| Compound | Case | Functional | Remark | Mean length of the bonds involved in the stretch [Å] |
|---|---|---|---|---|
| α-cristobalite SiO2(101) surface with 4.9 single silanol groups per nm² | band of the O-H stretch of hydrogen-bonded OH bonded to Si (the higher in wavenumber of 2 such; one mode per cell) at the reacting site after the step O-H* + HfCp(NMe2)3 → O-Hf(C5H5)(NMe2)2* + HNMe2, lateral cell size 1.6 nm² | PBEsol | the product may have lower forms | 1.005 |